Calculated properties

F20 H7 Li1 N4 Sc8 (space group P1, triclinic); r2SCAN; volume: 12.1 Å³/atom
TiPt₅Si (titanium platinum silicide) (space group I4/mmm, tetragonal); r2SCAN; volume: 15.2 Å³/atom
Ge1 In1 Na1 Se4 (space group Pnma, orthorhombic); r2SCAN+rVV10; volume: 27.0 Å³/atom
Ra2Hf6N9 (space group P-1); r2SCAN; volume: 15.2 Å³/atom
F6 Nb3 S6 Si2 (space group Cm, monoclinic); vdW-DF3-opt2; volume: 18.3 Å³/atom
ordered Sn₀.₅Si₀.₅I₄ (space group P2₁3, cubic); r2SCAN+rVV10; volume: 43.4 Å³/atom
As1 B16 O48 Rh15 (space group R-3, rhombohedral); B3LYP; volume: 9.3 Å³/atom
InAlO₃ (indium aluminum oxide) (space group Pna2₁, orthorhombic); r2SCAN; volume: 11.3 Å³/atom
ordered In₃AsSe₂.₅S₀.₅ (space group Cm, monoclinic); r2SCAN+rVV10; volume: 28.1 Å³/atom
Ba1 C8 F3 K19 N16 O1 (space group C2, monoclinic); r2SCAN+rVV10; volume: 17.9 Å³/atom
Hf8Al2Pb2N5 (space group P-3m1); r2SCAN; volume: 16.3 Å³/atom
Ti₄Os₂O (titanium osmium oxide) (space group Fd-3m, cubic); r2SCAN; volume: 13.9 Å³/atom
MnAlSi₆₂ (manganese aluminum silicide) (space group R3m, rhombohedral); r2SCANh; volume: 20.2 Å³/atom
Ge1 Mo1 O5 (space group P4/n, tetragonal); r2SCAN+U+rVV10; volume: 12.0 Å³/atom
LiHg33Ga3Se36 (space group P31m); r2SCAN+rVV10; volume: 28.6 Å³/atom
FeAl2B2 (space group P4/mbm); r2SCAN; volume: 9.5 Å³/atom
FeAl₂Te (iron aluminum telluride) (space group P4/nmm, tetragonal); r2SCAN; volume: 20.0 Å³/atom
V48Ga15BC16 (space group Amm2), no spin; r2SCAN; volume: 11.9 Å³/atom
Dy2Ru2GaSi3 (space group Amm2); r2SCAN; volume: 17.8 Å³/atom
wurtz-stannite Li₂CdSiS₄; r2SCAN; volume: 20.6 Å³/atom
Ni₆Al₂O₉ (nickel aluminum oxide) (space group P-31m, trigonal); HSE06; volume: 9.2 Å³/atom
Pt2NiGa (space group Fmmm); r2SCAN; volume: 13.7 Å³/atom
TaWB₂ (tantalum tungsten boride) (space group P2₁/m, monoclinic); r2SCAN; volume: 10.8 Å³/atom
Sc2Hf5Ti2N10 (space group C2/m); r2SCAN; volume: 11.6 Å³/atom